HSE gives Cu2GaAlS2Se2 in C2 (remark: doubtful: it includes the strain energy of another functional's geometry) a formation energy of -0.78 eV atom⁻¹.
r²SCAN+D3(BJ) predicts that Sr2MoCdO6 in Fm-3m has a formation energy of -2.48 eV atom⁻¹.
MACE-MPA-0 (machine-learned potential) predicts that ScS4 in P4/mcc has a formation energy of -0.73 eV atom⁻¹.
GGA-PBEsol predicts that HfZr3SnO10 in R3m has a formation energy of -3.14 eV atom⁻¹.
DFT-LDA gives Cu6Si in P4/mmm a formation energy of 0.04 eV atom⁻¹.
vdW-DF3-opt2 gives Ag3BiSe4 in I-42m (remark: doubtful: it includes the strain energy of another functional's geometry) a formation energy of -0.02 eV atom⁻¹.
optB88-vdW gives boron subarsenide (B6As) a formation energy of -0.17 eV atom⁻¹.
MS0 gives Zr3S4Te2 in P3m1 (remark: doubtful: it includes the strain energy of another functional's geometry) a formation energy of -1.43 eV atom⁻¹.
r²SCAN gives In2CuAu3Sn3 in P3m1 a formation energy of -0.12 eV atom⁻¹.
r²SCAN gives RbMoO3Cl in P21/m a formation energy of -1.96 eV atom⁻¹.
r²SCAN predicts that Fe4Co3NiB4 in Amm2 has a formation energy of -0.22 eV atom⁻¹.
TPSS predicts that AlTi2NbN4 in R3m (remark: doubtful: it includes the strain energy of another functional's geometry) has a formation energy of -1.44 eV atom⁻¹.
GGA-PBEsol predicts that TiPtCo2 in P21/m has a formation energy of -0.46 eV atom⁻¹.
DFT-LDA gives TaPd in P4/nmm a formation energy of -0.39 eV atom⁻¹.
PET-OMat-S (machine-learned potential) predicts that TiWNi2Si2 in P21/m has a formation energy of -0.61 eV atom⁻¹.
vdW-DF-cx gives MgMnF6 in P312 (remark: doubtful: it includes the strain energy of another functional's geometry) a formation energy of -2.92 eV atom⁻¹.